formula & symmetry & case & functional & remark & result \\
\hline
Be2Al2Si2P3N3 & P1 & - & DFT (r2SCAN) & - & zero-frequency electronic refractive index (directional average) 2.757 \\
Ba6InGaO10 & I-42m & - & DFT (LDA) & - & calculated electronic band gap 0.00 eV \\
Fr2MoCuI6 & Fm-3m & - & hybrid DFT (HSE06) & not the ground state & ρ_calc 5.851 g/cm^3; mean distance to the closest neighbouring atom 3.099 Å; length of lattice vector a 11.58 Å; mean distance d_avg of the 6 nearest atoms from the Cu site 2.954 Å \\
AlPd2Cu & Fm-3m & - & MACE-MPA-0 (machine-learned potential) & - & formation enthalpy -0.63 eV atom⁻¹ \\
Mn2CuGe & P4/mmm & - & rSCAN & doubtful: it includes the strain energy of another functional's geometry & formation enthalpy -0.09 eV atom⁻¹ \\
MoCdInF6 & P312 & - & PET-OMat-S (machine-learned potential) & - & average volume per atom 19.2 Å^3/atom \\
Li4Sr3SnSiN6 & Cm & - & MACE-MPA-0 (machine-learned potential) & - & formation enthalpy -0.70 eV atom⁻¹ \\
AuAg4 & I4/m & at 2.5 GPa & hybrid DFT (HSE06) & without LO-TO splitting & highest optical phonon frequency at Γ 152 cm-1 \\